DFT results

GeSi₉ (Cm), neutral point defect V_Si (site 9 of 9), 30-atom supercell, Si-rich conditions / PET-MAD-S 1.6 (machine-learned potential) / defect formation energy: 3.90 eV
CdSn₅S₆ (Pm), neutral point defect S_Sn (site 3 of 5), 24-atom simulation cell, with respect to the elemental phases / r²SCAN+rVV10 / defect formation energy: 1.72 eV
In₃GaSb₄ (R3m), neutral point defect V_In (site 1 of 3), 32-atom simulation cell, with respect to the elemental phases / MACE-MPA-0 (machine-learned potential) / defect formation energy: 1.24 eV
SnGeO₄ (P2/c), neutral point defect V_Ge, 24-atom simulation cell, with respect to the elemental phases / r2SCAN / defect formation energy: 12.07 eV
IrCo₂Ni₃Al₆ (I4/mmm), neutral point defect Al_Ni (14-fold site), 24-atom simulation cell, with respect to the elemental phases / PBE / defect formation energy: 1.38 eV
GaAs (P3m1), neutral point defect V_Ga, 36-atom supercell, Ga-rich conditions / PBEsol / defect formation energy: 2.96 eV
InAl₂N₂P (P3m1), neutral point defect V_P, 24-atom simulation cell, with respect to the elemental phases / LDA (remark: doubtful: it includes the strain energy of another functional's geometry) / defect formation energy: 2.39 eV
EuFe₂As₂ (I4/mmm), neutral point defect V_As, 25-atom simulation cell, with respect to the elemental phases / PET-OMat-S (machine-learned potential) / defect formation energy: 2.83 eV
NbSe₂ (P6₃/mmc), neutral point defect V_Se, 24-atom supercell, Nb-rich conditions / revTPSS (remark: doubtful: it includes the strain energy of another functional's geometry) / defect formation energy: 1.09 eV
Mo₂SSe₃ (P3m1), neutral point defect Moᵢ, 24-atom simulation cell, with respect to the elemental phases / rev-vdW-DF2 (remark: doubtful: it includes the strain energy of another functional's geometry) / defect formation energy: 3.30 eV
ScGaAl₂N₄ (Pm), neutral point defect Nᵢ, 32-atom simulation cell, with respect to the elemental phases / LDA (remark: doubtful: it includes the strain energy of another functional's geometry) / defect formation energy: 2.25 eV
WMoS₄ (P3̄m1), neutral point defect Wᵢ, 36-atom simulation cell, with respect to the elemental phases / MACE-MPA-0 (machine-learned potential) (remark: doubtful: it includes the strain energy of another functional's geometry) / defect formation energy: 4.32 eV
ZrTi3O8 (Pm), neutral O vacancy (site 5 of 8), 24-atom cell, from the pure elements / MACE-MPA-0 (machine-learned potential) (remark: doubtful) / defect formation energy: 5.71 eV
Pt₂ZnAg (P4/mmm), neutral point defect Zn_Pt, 32-atom simulation cell, with respect to the elemental phases / PBEsol / defect formation energy: -0.55 eV
TaWS2Se2 (P3m1), neutral Ta vacancy, 24-atom cell, from the pure elements / rev-vdW-DF2 / defect formation energy: 4.06 eV
GaP, neutral point defect V_Ga, 32-atom supercell, P-rich conditions / r²SCAN+D3(BJ)-ATM (remark: doubtful: it includes the strain energy of another functional's geometry) / defect formation energy: 3.86 eV
InGaSSe (P6̄m2), neutral point defect V_Ga, 32-atom simulation cell, with respect to the elemental phases / PBE+D3(BJ) / defect formation energy: 3.01 eV
WMo₂Si₆ (C222), neutral point defect Si_W, 36-atom simulation cell, with respect to the elemental phases / PBE (remark: doubtful: it includes the strain energy of another functional's geometry) / defect formation energy: 4.40 eV
Mg₄S₂SeTe (Cmmm), neutral point defect V_S, 32-atom simulation cell, with respect to the elemental phases / r2SCAN (remark: doubtful: it includes the strain energy of another functional's geometry) / defect formation energy: 4.70 eV
Ta₇NbC₈ (C2/m), neutral point defect V_Ta (site 1 of 4), 32-atom simulation cell, with respect to the elemental phases / PBEsol (remark: doubtful: it includes the strain energy of another functional's geometry) / defect formation energy: 5.02 eV
MgO, neutral point defect V_O, 32-atom supercell, Mg-rich conditions / r2SCAN / defect formation energy: 1.46 eV
ScInAlAs₃ (P3m1), neutral point defect Inᵢ, 24-atom simulation cell, with respect to the elemental phases / r2SCAN (remark: doubtful: it includes the strain energy of another functional's geometry) / defect formation energy: 1.83 eV
SrC₂-II, neutral point defect Srᵢ, 24-atom supercell, Sr-rich conditions / r2SCAN / defect formation energy: 3.24 eV
D03-ordered Fe₃Al, neutral point defect V_Al, 32-atom supercell, Fe-rich conditions / PBEsol / defect formation energy: 2.02 eV
Ir₂AgCu₂Al₅ (Cm), neutral point defect V_Al (next to 2 Ag, 2 Al, 3 Cu and 3 Ir), 30-atom simulation cell, with respect to the elemental phases / PET-OMAD-S (machine-learned potential) / defect formation energy: 2.27 eV
willemite-II Si₃N₄, neutral point defect V_Si, 28-atom supercell, N-rich conditions / PBE / defect formation energy: 7.80 eV
ScRu (R3̄m), neutral point defect Sc_Ru, +2% biaxial (111) strain, 32-atom supercell, Sc-rich conditions / SevenNet-0 (machine-learned potential) / defect formation energy: -0.28 eV
YSc3AlN5 (R3m), neutral N vacancy (site 3 of 5), 30-atom cell, from the pure elements / r²SCAN+D3(BJ)+SOC (remark: doubtful: it includes the strain energy of another functional's geometry) / defect formation energy: 3.54 eV
Pb4S2SeTe (R3m), neutral Se-on-Te antisite, 32-atom cell, from the pure elements / PBE / defect formation energy: -0.32 eV
Si₂CGe (Cm), neutral point defect V_Ge (site 2 of 3), 36-atom simulation cell, with respect to the elemental phases / PBEsol (remark: doubtful) / defect formation energy: 0.97 eV
SnSi₄C₅ (I4̄m2), neutral point defect Si_C (site 1 of 3), 50-atom simulation cell, with respect to the elemental phases / PBE+D3 (remark: doubtful: it includes the strain energy of another functional's geometry) / defect formation energy: 3.06 eV
GeSb₂SeTe₃ (R3m), neutral point defect V_Se, 28-atom simulation cell, with respect to the elemental phases / LDA (remark: doubtful: it includes the strain energy of another functional's geometry) / defect formation energy: 1.76 eV